DFT results

1. CaAu₂In (P6₃/mmc, hexagonal): DFT-r2SCAN absolute value of the nuclear quadrupole coupling constant of gold 33.3 MHz, highest nuclear quadrupole resonance frequency of gold 16.7 MHz
2. Rb₂CoTe₃O₁₂ (R3̄m, rhombohedral): DFT-r2SCAN absolute value of the nuclear quadrupole coupling constant of cobalt 114 MHz, highest nuclear quadrupole resonance frequency of cobalt 24.4 MHz, EFG tensor eigenvalue Vzz for Te -19.5 ×10²¹ V/m², (Vxx − Vyy)/Vzz at the Te site 0.12
3. ordered Mg₀.₅Hg₀.₅Te (Pmn2₁, orthorhombic): r2SCAN+rVV10 absolute value of the nuclear quadrupole coupling constant of mercury 15.5 MHz, highest nuclear quadrupole resonance frequency of mercury 8.27 MHz
4. CuAu3Te2 (R-3m): r2SCAN+rVV10 absolute value of the nuclear quadrupole coupling constant of gold 564 MHz, highest nuclear quadrupole resonance frequency of gold 285 MHz